Simulation summary

Compound & Symmetry & Case & Theory & Remark & m_e* [m_0] & lab value \\
\hline
BaCaScNbO6 & R3 & - & HSE06 hybrid DFT & doubtful & 1.80 & - \\
anti-K2NiF4-type Ca4Bi2O & - & +3% biaxial strain in the (100) plane & AM05 & - & 0.20 & - \\
ScGa5B2N8 & P3m1 & - & HSE06 hybrid DFT & - & 0.86 & - \\
MgP2O6 & C2/m & - & GGA-PBEsol & - & 0.47 & - \\
CaZn3Se3Te & R3m & - & GGA-PBEsol & - & 0.12 & - \\
C12H16CdN2S8 & C2/m & +1.6% biaxial strain in the (010) plane, other dimensions held & rVV10 & - & 1.69 & - \\
cubic K2TeBr6 & - & - & HSE06 hybrid DFT & - & 0.40 & - \\
ZrS2 & P6_3mc & +1% biaxial strain in the (0001) plane, other dimensions held & r2SCAN+rVV10 & - & 0.75 & - \\
BaPb2Te3 & P-3m1 & - & AM05 & - & 0.18 & - \\
AlPO4 & P6_422 & - & r2SCAN meta-GGA & - & 0.54 & - \\
Pb2Te3 & C2/c & - & GGA-PBEsol & - & 0.22 & - \\
ilmenite-type ZnSnO3 & - & - & HSE06 hybrid DFT & - & 0.24 & - \\
SiO2 & P1 & +2% uniaxial strain along [100] & r2SCAN meta-GGA & - & 0.58 & SiO2 (amorphous): electron mass = 0.5 m_e (film, tunnelling effective mass, thermally grown thin oxide, Fowler-Nordheim tunnelling) \\
AgAl3As2Se2 & P-4m2 & - & WC & - & 0.12 & - \\
C7H3F2N & P2_1/m & at 2 GPa & r2SCAN+D3(BJ) & - & 2.09 & - \\
AsCl5 & P2_1/c & on the lattice of SbCl5 & optPBE-vdW & - & 1.15 & - \\
Ca2Ag2Bi2Se3S3 & Pm & - & r2SCAN meta-GGA & doubtful & 0.48 & - \\
Cu3AgAl4O8 & R-3m & - & AM05 & - & 0.64 & - \\
BaZrPbO5 & C2/c & - & r2SCAN meta-GGA & - & 0.40 & - \\
CH7N7O4 & Pc & - & HISS & - & 5.88 & - \\
orthorhombic BeSiN2 & - & - & GGA-PBEsol & - & 0.47 & - \\
BaP2O4H4 & Ccce & -0.5% uniaxial strain along [001] & rev-vdW-DF2 & - & 0.74 & - \\
Li2HgSiS2Se2 & Fmm2 & - & HSE06 hybrid DFT & - & 0.22 & - \\
CdCN2 & R-3m & -0.8% biaxial strain in the (0001) plane & vdW-DF3-opt1 & - & 0.69 & - \\